DFT results

crystal  symmetry  system  method  remark  result  experimental value
trigonal TaSiC2  P3m1  P3m1 order with 12% unlike pairs  GGA-PBE  -  density of states within about 0.4 eV of the Fermi energy 0.220 states/eV per atom  -
trigonal rhenium vanadium sulfide (ReVS4)  P-3m1  -  GGA-PBE  -  density of states within about 0.4 eV of the Fermi energy 0.655 states/eV per atom; spin polarization around the Fermi energy -7.34 %; maximum site-projected spin moment 0.642 Bohr magnetons  -
orthorhombic Mn-Fe-Ni compound MnFeNi2  Pmmm  -  LDA  -  density of states within about 0.4 eV of the Fermi energy 1.034 states/eV per atom; maximum site-projected spin moment 2.720 Bohr magnetons  -
monoclinic ordered Hf0.25Zr0.5Ti0.25N  P2/m  -  LDA  -  density of states within about 0.4 eV of the Fermi energy 0.365 states/eV per atom  -
monoclinic ordered Hf0.5Ti0.5TaO4  Pm  at 8 GPa  r²SCAN  -  density of states within about 0.4 eV of the Fermi energy 0.346 states/eV per atom; spin polarization around the Fermi energy 38.78 %; maximum site-projected spin moment 0.594 Bohr magnetons  -
TaTiN2  P-6  -  GGA-PBEsol  -  density of states within about 0.4 eV of the Fermi energy 0.358 states/eV per atom  -
Sn2Si4C5Ge  P3m1  -  GGA-PBE  -  density of states within about 0.4 eV of the Fermi energy 0.153 states/eV per atom  -
AlB3As4  Imm2  -  GFN1-xTB (tight binding)  doubtful: the average over energy may be far from the value at the Fermi level itself, and can even change the other way  density of states within about 0.4 eV of the Fermi energy 0.153 states/eV per atom  -
orthorhombic silver gold antimonide (Ag5Au3Sb4)  Pmm2  on the lattice of Ag5In3Sb4  GGA-PBEsol  -  density of states within about 0.4 eV of the Fermi energy 0.401 states/eV per atom  -
monoclinic lutetium lanthanum scandium silicide (LuLa4Sc3Si4)  C2/m  -  r²SCAN  -  density of states within about 0.4 eV of the Fermi energy 0.977 states/eV per atom  -
trigonal In3B5N8  P3m1  -  LDA  -  density of states within about 0.4 eV of the Fermi energy 0.256 states/eV per atom  -
trigonal Ni-Ag-Al compound NiAgAl3  P3m1  +3.6% biaxial strain in the (0001) plane, other dimensions held  LDA  -  density of states within about 0.4 eV of the Fermi energy 0.225 states/eV per atom; strain-induced change in total energy 34.09 meV atom⁻¹; half-trace of the in-plane stress tensor (compression negative) 9.300 GPa  -
orthorhombic niobium tungsten molybdenum germanide (NbWMo2Ge8)  Pmmm  +2% uniaxial strain along [100], other dimensions held  GGA-PBEsol  -  density of states within about 0.4 eV of the Fermi energy 0.297 states/eV per atom; strain-induced change in total energy 5.161 meV atom⁻¹; uniaxial tensile stress (negative in compression) 5.629 GPa  -
tetragonal ordered WGe0.5Si1.5  I4_1md  -1% uniaxial strain along [001]  GGA-PBEsol  doubtful  density of states within about 0.4 eV of the Fermi energy 0.142 states/eV per atom  -
δ-molybdenum mononitride  P6_3mc  +2.25% uniaxial strain along [0001]  LDA  -  density of states within about 0.4 eV of the Fermi energy 0.436 states/eV per atom  -
Ge4WSiO8  P2/m  -  LAK  -  density of states within about 0.4 eV of the Fermi energy 0.174 states/eV per atom  -
Re2MoO9  I4/mmm  I4/mmm order with 67% unlike pairs  revPBE+U  -  density of states within about 0.4 eV of the Fermi energy 0.192 states/eV per atom  -
cubic MnS2 (manganese disulphide)  Pa-3  spins alternating (111) planes  LDA  -  density of states within about 0.4 eV of the Fermi energy 0.844 states/eV per atom; maximum site-projected spin moment 1.198 Bohr magnetons; total energy relative to the ferromagnetically initialized calculation 34.12 meV per Mn atom  MnS2 (pyrite, Pa-3): ordered moment = 5 μB (for Mn)
orthorhombic Si5C7  Amm2  -  SCAN  -  density of states within about 0.4 eV of the Fermi energy 0.210 states/eV per atom  -
MoVS4  P-3m1  -  r²SCAN  -  density of states within about 0.4 eV of the Fermi energy 0.149 states/eV per atom; spin polarization around the Fermi energy -34.18 %; maximum site-projected spin moment 0.841 Bohr magnetons  -
orthorhombic Nb8C5N  Cmmm  -1% biaxial strain in the (010) plane  GGA-PBE  -  density of states within about 0.4 eV of the Fermi energy 0.414 states/eV per atom  -
cubic calcium titanium sulfide (CaTi2S4)  Fd-3m  -  LDA  doubtful  density of states within about 0.4 eV of the Fermi energy 0.863 states/eV per atom; spin polarization around the Fermi energy 42.02 %  -
W3SnS7Se  P3m1  on the lattice of W3VS7Se  r²SCAN  -  density of states within about 0.4 eV of the Fermi energy 0.099 states/eV per atom  -
TaNbV2N4  Pm  +1.5% uniaxial strain along [100], other dimensions held  GGA-PBE  -  density of states within about 0.4 eV of the Fermi energy 0.172 states/eV per atom; strain-induced change in total energy 4.162 meV atom⁻¹; uniaxial tensile stress (negative in compression) 9.194 GPa  -